Calculated properties

| Crystal | Symmetry | Case | Theory | Remark | Substitutional energy [eV] |
|---|---|---|---|---|---|
| In3AlP2As2 | P3m1 | Si substituting for As (next to 4 In), 1 in 8 | PET-OMAD-S (machine-learned potential) | - | 1.32 |
| Al1 Fe1 Ru2 | #166 | substitutional Mn on the Ru site (Mn_Ru), 1 in 16 | MS-B86bl | doubtful: it includes the strain energy of another functional's geometry | 0.47 |